Simulation summary

MACE-MPA-0 (machine-learned potential) run on Ba2SnZrO6 [P4/mmm] finished: formation energy = -2.9 eV per atom
PBE run on trigonal AuCuSn₂ [P3m1] finished: formation energy = -0.1 eV per atom
r2SCAN run on orthorhombic TiNb₂Si₆ [C222] (remark: doubtful: it includes the strain energy of another functional's geometry) finished: formation energy = -0.5 eV per atom
PBE run on rhombohedral KBaI₃ [R3̄] finished: formation energy = -1.8 eV per atom
MACE-MPA-0 (machine-learned potential) run on hexagonal Fe₂Pb [P6₃/mmc] finished: formation energy = 0.6 eV per atom
RPBE run on monoclinic ordered Al₁.₅In₀.₅O₃ [Pc] (remark: doubtful: it includes the strain energy of another functional's geometry) finished: formation energy = -2.3 eV per atom
revPBE run on hexagonal Ta₅P₆ [P6₃/mcm] (remark: doubtful: it includes the strain energy of another functional's geometry) finished: formation energy = -0.6 eV per atom
PBE run on trigonal GaAl₂Sb₃ [P3m1] finished: formation energy = -0.2 eV per atom
PBEsol run on tetragonal FeSi₂ [P4/mmm] finished: formation energy = -0.5 eV per atom [experimental value: formation enthalpy -77.8 kJ/mol (tetragonal)]
PET-OMat-S (machine-learned potential) run on trigonal TaSiC₂ [P3m1] finished: formation energy = 0.0 eV per atom
PBE run on cubic PbZrO₃ [Pm3̄m] (remark: doubtful: it includes the strain energy of another functional's geometry) finished: formation energy = -2.4 eV per atom
PBE run on Si3As4 [P63/m] finished: formation energy = 0.2 eV per atom
PBE run on Rb2CdSe2O6 [R-3m] finished: formation energy = -1.3 eV per atom
PBE run on tetragonal NaBe₂Ge₂ [P4/nmm] finished: formation energy = 0.1 eV per atom
LDA run on orthorhombic MoTeO₆ [Pmn2₁] (remark: doubtful: it includes the strain energy of another functional's geometry) finished: formation energy = -1.5 eV per atom
PET-MAD-S 1.6 (machine-learned potential) run on MoZrTi2Si4 [Pmmm] finished: formation energy = -0.4 eV per atom